According to r²SCAN, a neutral Sr vacancy (site 1 of 2) in Sr3TiFe2O9 [P-3m1] (45-atom cell) has a mean radial displacement of the defect's first coordination shell (positive outward) of 0.071 angstrom and a largest atomic shift in the host crystal of 0.125 angstrom.